Calculated properties

When a (010)-oriented Mo₃Ag surface in Cmmm (4.3 Å thick) is calculated with PBEsol, the surface energy per unit area is 2.20 J/m^2.
We ran PBEsol on a (010)-oriented La₃Al₃Si surface in Imm2 (6.6 Å thick) and found that its density of states within about 0.2 eV of the Fermi energy is 0.934 states/eV per atom.
We ran r²SCAN+rVV10 on Cr substituting for Ti (CrTi) in NiAs-type TiS (1 out of 18) (remark: doubtful: the cells may be in different spin or electronic states, so their differences needn't come from the stated change) and found that its density of states within about 0.4 eV of the Fermi energy is 0.587 states/eV per atom.
We ran r²SCAN+D3(BJ)-ATM on Zr2Ti3NbN6 in Pmm2 and found that its density of states within about 0.4 eV of the Fermi energy is 0.412 states/eV per atom.